Calculated properties

r²SCAN run on AlNPr3 (Pm-3m, No. 221) finished: bulk modulus = 78 GPa
r2SCAN+rVV10 run on CuLuO2 (R-3m, No. 166) finished: bulk modulus = 140 GPa